Formula & System & Theory & Remark & ⁷¹Ga quadrupolar coupling constant C_Q [MHz] \\
\hline
melt-quenched amorphous InGaZnO$_{4}$ (quench rate 270 K/ps) & Ga atom (bonded to 4 O at 1.81 to 1.93 Å), defect-free, quenched sample 6 & r2SCAN with semicore states & such values missed their lab check; a learned potential made the glass & 18.6 \\